Computed values

| compound | symmetry | functional | remark | highest Γ-point phonon frequency [1/cm] |
|---|---|---|---|---|
| TaWAl2 | Pm, no. 6 | PBEsol | without LO-TO splitting | 368 |